We ran r2SCAN with HSE06 band edges on a F(Te) center in marcasite-type osmium ditelluride (defect formation energy minimized over growth conditions) (remark: further charges may be stable) and found that its defect formation energy at the valence band maximum (q = +1) is 2.77 eV, its defect formation energy at the valence band maximum (q = 0) is 3.14 eV and its defect formation energy at the valence band maximum (q = -1) is 3.70 eV.
When a V(Ag) center in tetragonal AgCu2NbSe4 in P-42m (defect formation energy minimized over growth conditions) is calculated with r2SCAN+rVV10 with HSE06 band edges, the defect formation energy at the valence band maximum (q = 0) is 1.16 eV and the defect formation energy at the valence band maximum (q = -1) is 1.38 eV.